crystal; system; theory; remark; ¹¹⁵In hyperfine tensor average (Axx + Ayy + Azz)/3 [MHz]; A_min(¹¹⁵In) (hyperfine principal value of smallest magnitude) [MHz]; principal ¹¹⁵In hyperfine coupling constant of intermediate magnitude [MHz]; ¹¹⁵In A-tensor principal value (largest by absolute value) [MHz]
InGaZnO4 (amorphous, low density, 5.53 g/cm³); "In atom (neighbours O at 2.04, 2.06, 2.11, 2.23 and 2.29 Å; nearest metal In at 3.19 Å; 2.81 Å from the defect) at interstitial H (charge 0; as H on metal; nearest metals In at 2.1 Å, In at 2.7 Å, In at 2.8 Å, Zn at 3.0 Å and In at 3.4 Å)"; HSE06 on r²SCAN geometries; "a learned potential made the glass; this method's Ga and In couplings were 30 to 70% too small in two measured radicals; the isotropic part lacks core polarization; this form is never the stable one in HSE06"; -49.8; -46.9; -51.1; -51.4